| formula | space group | case | functional | remark | result |
|---|---|---|---|---|---|
| monolayer ZrSe2 on a polar monolayer of α-In2Se3-type Ga2Se3 | - | 1×1 on 1×1 cells, the polar layer strained to fit, the polar layer's dipole towards ZrSe2, which lies on its fourfold side | optB86b-vdW | not checked against measurements; rough, as the gap is nearly or fully closed | valence-band offset ΔE_v (ZrSe2 minus polar layer) -0.396 eV; valence-band maximum (VBM) energy of ZrSe2 aligned to the vacuum beneath the polar layer -6.458 eV; conduction band edge E_c of ZrSe2 with respect to the vacuum level beneath the polar layer -6.064 eV |
| Ir(111) slab with a p(2×2) array of O adatoms in threefold fcc positions (¼ monolayer) | - | Br atom (bonded to Br, and to Ir of the surface) of intact adsorbed Br2, coverage 0.98 per nm² | PBEsol ΔSCF on r2SCAN+rVV10 geometries | at best metastable, as a reacted form is lower | bromine 3d5/2 electron binding energy below the Fermi level after calibration against a single experimental peak 68.94 eV |
| bare tungsten(110) | - | reaction HfCp(OMe)3 → C8H13HfO3* + H* (by C-H scission; HfCp(OMe)3 = (cyclopentadienyl)trimethoxohafnium) at a full inhibitor layer of aniline (bound by aniline → C6H6N* + ½ H2; 2.0 per nm²), less one molecule per cell,, 1.48 nm² cell | r2SCAN+rVV10 | not checked against measurements | energy of the transition state with respect to the separated reactants -2.42 eV; reaction barrier from the adsorbed state 0.66 eV; ΔE‡ shift of the TS level by the inhibitor (inhibited − uninhibited, best site on each) 0.88 eV; reaction energy to the adsorbed products, relative to the separated reactants -3.55 eV |
| the gas-phase reaction Ru(C2H5)Cp(CO)2 + B(OH)(OSiH3)2 → Ru(OB(OSiH3)2)Cp(CO)2 + C2H6 | - | second reactant: a molecular model of boron's hydroxyl; surface modeled: silica | ωB97X-D3(BJ) | - | reacting Ru-C bond length in reactant 1 2.13 angstrom; Ru–C Mayer bond order in the first reactant (reacting bond) 0.91; q_Hirshfeld(Ru) in the first reactant 0.33 e; r(H-O) for the reacting bond of reactant 2 0.96 angstrom; MBO(H–O) for the reacting bond in the second reactant 0.91 |
| 5-layer stack of BN in Ab Bc Ca Ab Ba stacking | - | sites lettered from the bottom, anions in capitals | optB86b-vdW | not checked against measurements | distance between neighboring atomic planes at the interface of layers 1 and 2 from the bottom 3.258 angstrom; distance between neighboring atomic planes at the interface of layers 2 and 3 from the bottom 3.250 angstrom; distance between neighboring atomic planes at the interface of layers 3 and 4 from the bottom 3.251 angstrom; distance between neighboring atomic planes at the interface of layers 4 and 5 from the bottom 3.275 angstrom |
| cubic intermetallic Cu2HfIn | Fm-3m | r2SCAN structure | DFT (PBEsol) | - | G/A (ballistic) across (001) 0.567 ×10¹⁵ S/m²; G/A (ballistic) across (110) 0.600 ×10¹⁵ S/m²; G/A (ballistic) across (111) 0.636 ×10¹⁵ S/m² |
| Cu adatom (single) on Cu(111), top layer Cu_3Zn in composition | - | - | RPBE | the same calculation in r2SCAN+rVV10 missed its lab check on metal adatoms; the added element's arrangement is assumed | atomic adsorption energy with respect to the isolated atom (negative means binding) -2.275 eV |
| gas-phase reaction Al(C2H5)2(MeCp) → AlH(C2H5)(MeCp) + C2H4 | - | - | ωB97M(2)//PBE0-D3(BJ) | the same calculation in ωB97M-V missed its lab check on main-group barriers | single-step activation enthalpy at 298 K 165.0 kJ mol⁻¹ |
| N on O's site in amorphous In-Ga-Zn oxide (In:Ga:Zn = 1:3:2) | - | at an O site originally bonded to Ga at 1.87 Å, Ga at 1.87 Å, Ga at 1.88 Å | r2SCAN meta-GGA | a learned potential made the glass; not checked against measurements, and a related check on crystals missed; one site in one model | incorporation energy of ½N2 into the O vacancy (initial charge 0, final charge -1, Fermi energy at the CBM, negative if exothermic) -0.89 eV; incorporation energy of ½N2 into the O vacancy (initial charge +2, final charge -1, Fermi energy at the CBM, negative if exothermic) -1.68 eV |
| amorphous form of In2O3 | - | O atom (bonded to 4 In at 2.12 to 2.22 Å) (the higher in coupling of 2 such), defect-free, quenched sample 3 | LAK on r2SCAN geometries | such values missed their lab check; a learned potential made the glass | ¹⁷O C_Q 1.91 MHz |
| the gas-phase ion-pair formation e⁻ + SiCl3(NH2) → SiCl2(NH2)⁺ + Cl⁻ + e⁻ | - | - | CCSD(T)//ωB97X-D3(BJ) | not checked against measurements | thermochemical reaction threshold ΔE(0 K) 8.21 eV |
| [RhCl(PF3)2]2 + NH3 + H2 thermal ALD of Rh on an Rh(111) substrate, reactants dosed in the order listed | - | doses: 10 Pa for 2 s then 100 Pa for 10 s then 100 Pa for 10 s, with 5 s purges | a mean-field microkinetic model on optB88-vdW//rev-vdW-DF2 (worse than guessing on published processes) | this model missed its lab check | lower limit of the ALD temperature window (scanned from 50 to 400 °C) 100 °C; upper temperature limit of the ALD window (scanned from 50 to 400 °C) 400 °C |